GaAs (gallium monoarsenide) (space group F4̄3m), vacancy-type Frank partial dislocation, Burgers vector 1/3⟨111⟩, line along ⟨110⟩, fault plane (111), core structure: 5/7 ring, with every atom fourfold, dipole array with cores 17 Å apart by HSE06 on r²SCAN geometries (remark: the same calculation in r2SCAN missed its lab check; the cell has little or no gap, so it may not be converged) => E_core − E_core(lowest structure in r2SCAN), As/Ga core average 0.224 eV/Å
BP (boron monophosphide) (space group F4̄3m), 30° Shockley partial dislocation, Burgers vector 1/6⟨112⟩, line along ⟨110⟩, glide plane (111), core structure: shuffle set, without the glide set's core column, dipole array with cores 15 Å apart by r²SCAN (remark: this method missed its lab check; the structures' cores lie at unlike spacings) => E_core − E_core(lowest structure in r2SCAN), B/P core average 0.701 eV/Å
Si (elemental silicon) (space group Fd3̄m), vacancy-type Frank partial dislocation, Burgers vector 1/3⟨111⟩, line along ⟨110⟩, fault plane (111), core structure: 5/7 ring, with every atom fourfold, dipole array with cores 16 Å apart by HSE06 on r²SCAN geometries (remark: the same calculation in r2SCAN missed its lab check; the structures' cores lie at unlike spacings) => core energy relative to the lowest-energy core structure in r2SCAN 0.077 eV/Å
InN (space group P63mc), threading edge (a-type) dislocation, Burgers vector 1/3⟨11-20⟩, line along [0001], glide plane (1-100), core structure: 4 ring, dipole array with cores 20 Å apart by r²SCAN (remark: this method missed its lab check; the cell has little or no gap, so it may not be converged) => core energy relative to the lowest-energy core structure in r2SCAN 0.014 eV/Å
GaP (gallium monophosphide) (space group F4̄3m), screw-oriented perfect dislocation, Burgers vector 1/2⟨110⟩, line along ⟨110⟩, core structure: shuffle set, in the middle of a six-membered ring, dipole array with cores 19 Å apart by HSE06 on r²SCAN geometries (remark: the same calculation in r2SCAN missed its lab check; the lowest core is split in two, so its energy depends on the cell) => core energy relative to the lowest-energy core structure in r2SCAN 0.070 eV/Å
C (carbon) (space group Fd3̄m), 90° Shockley partial dislocation, Burgers vector 1/6⟨112⟩, line along ⟨110⟩, glide plane (111), core structure: glide set, with the single-period reconstruction, dipole array with cores 12 Å apart by dielectric-dependent r²SCAN hybrid on r²SCAN geometries (remark: the same calculation in r2SCAN missed its lab check) => core energy relative to the lowest-energy core structure in r2SCAN 0.230 eV/Å
BAs (space group F-43m), 90° Shockley partial, Burgers vector 1/6⟨112⟩, line along ⟨110⟩, glide plane (111), core structure: glide set, with the single-period reconstruction, dipole array with cores 16 Å apart by HSE06 on r²SCAN geometries (remark: the same calculation in r2SCAN missed its lab check; the cell has little or no gap, so it may not be converged) => E_core − E_core(lowest structure in r2SCAN), As/B core average 0.079 eV/Å
ZnTe (zinc telluride) (space group F4̄3m), 30° Shockley partial dislocation, Burgers vector 1/6⟨112⟩, line along ⟨110⟩, glide plane (111), core structure: glide set, unreconstructed, dipole array with cores 20 Å apart by dielectric-dependent r²SCAN hybrid on r²SCAN geometries (remark: the same calculation in r2SCAN missed its lab check) => E_core − E_core(lowest structure in r2SCAN), Te/Zn core average 0.003 eV/Å